DFT results

OH adsorbed on α-cristobalite SiO2(101) with 4.9 single silanols per nm², coverage 0.61 per nm², intact / r2SCAN+rVV10 / shortest O-H···O hydrogen bond length, from the adsorbate's H to the acceptor 1.75 Å / maximum change in O–H bond length upon adsorption 0.020 Å
SiMe3(NHSiMe3) adsorbed on TiN(111), with a full layer of O in the places of the next N, and H on one O in three, non-dissociative adsorption, θ = 0.62 nm⁻² / r2SCAN+rVV10 (remark: an idealized termination) / smallest H-acceptor separation among surface-donated O-H···N hydrogen bonds 1.93 Å / maximum change in Si–N bond length upon adsorption 0.032 Å
hydroxylated α-Al2O3(0001) (15.3 bridging OH per nm²) with adsorbed Si(NCO)4, non-dissociative adsorption, θ = 0.73 nm⁻² / r2SCAN+rVV10 / shortest hydrogen bond donated by surface O-H groups, H···O distance 2.15 Å